Simulation summary

Q: What does r2SCAN+rVV10 give for Cs2NaBP2 (C2/m)?
A: The ΔHf is -0.56 eV per atom.

Task: estimate the r2SCAN result for orthorhombic Ti5Nb3 (Pmm2, orthorhombic).
Answer: ΔHf 0.05 eV per atom

Q: What does r2SCAN give for tetragonal BaMoCoP2 (I-4m2, tetragonal)?
A: The ΔHf is -0.80 eV per atom.

Task: estimate the r2SCAN+rVV10 result for triclinic C13H14ClN3O3Pt (P-1, triclinic).
Answer: ΔHf -0.22 eV per atom